Simulation summary

* C₃₀H₃₈N₆O₂ (P1̄, No. 2): r2SCAN+rVV10 nearest neighbours (C–H) 1.08 Å, nearest neighbours (C–N) 1.16 Å, nearest neighbours (C–O) 1.34 Å, nearest neighbours (C–C) 1.37 Å
* SrIn₂Sn₂ (I4/mmm, No. 139): r²SCAN nearest neighbours (In–Sn) 3.05 Å, nearest neighbours (Sr–Sn) 3.66 Å
* C38-type MnAlGe: r²SCAN nearest neighbours (Al–Ge) 2.50 Å, nearest neighbours (Mn–Ge) 2.56 Å
* Ca₂Zn₂Si₃ (Cmcm, No. 63): r²SCAN nearest neighbours (Si–Si) 2.33 Å, nearest neighbours (Zn–Si) 2.47 Å, nearest neighbours (Ca–Si) 3.05 Å